{"compound": "SiO2(101) (α-cristobalite, 4.9 single silanols/nm²)", "system": "band of the Mg-O stretch of OH2 bonded to Mg (one mode per cell) at the reacting site before the step Mg-O-H* + HfCl4 → Mg-O-HfCl3* + HCl (earlier: MgCp2 binds at O-H and loses Cp as CpH, then H2O replaces the grafted group's Cp with OH, releasing CpH), cell area 1.6 nm²", "method": "DFT-PBEsol", "remark": "such values missed their lab check in r2SCAN+rVV10; other bonds also changed, which the equation doesn't show; less sure, as it couples to atoms that were held", "harmonic wavenumber [cm-1]": 439}
{"compound": "amorphous InGaZnO4 with 6.9 OH/nm²", "system": "band of the antisymmetric C-H stretch of CH3 bonded to Ga (2 modes per cell) at the reacting site after the step O-GaMe2* + H2O → O-GaMe(OH)* + CH4 (earlier: GaMe3 binds at O-H and loses Me as CH4), cell area 1.2 nm²", "method": "rev-vdW-DF2", "remark": "such values missed their lab check in r2SCAN+rVV10; one small patch, and a learned potential made the glass; the product may have lower forms", "harmonic vibrational frequency (intensity-weighted average) [cm-1]": 3050}
{"compound": "otherwise H-covered Si(001)-2×1", "system": "band of the Si-B stretch of BH2 bonded to Ge and Si (one mode per cell) at the reacting site after the step BH3(g) → BH2* + H* (at the two atoms of one dimer (bare Si and bare Ge)), 2.4 nm² cell", "method": "rev-vdW-DF2", "remark": "other bonds also changed, which the equation doesn't show; the product may have lower forms", "harmonic wavenumber [cm-1]": 473}
{"compound": "zinc-blende GaP", "space_group": "F-43m", "system": "silicon–zinc defect pair (SiGa–ZnGa), charge 0, Cs symmetry, local vibrational mode: the 3rd highest of 3", "method": "HSE06 at r2SCAN's lattice", "harmonic vibrational frequency (64-site supercell, single k-point) [cm-1]": 460}
{"compound": "HfO2(-111) (monoclinic, hydroxylated, terminal OH 2.3/nm², bridging OH 2.3/nm²)", "system": "band of the umbrella of CH3 bonded to C (2 modes per cell) at the reacting site after the step O-H* + AlEt3 → O-AlEt2* + C2H6, cell area 1.3 nm²", "method": "DFT-PBEsol", "remark": "such values missed their lab check in r2SCAN+rVV10; the product may have lower forms", "harmonic vibrational frequency (intensity-weighted average) [cm-1]": 1322}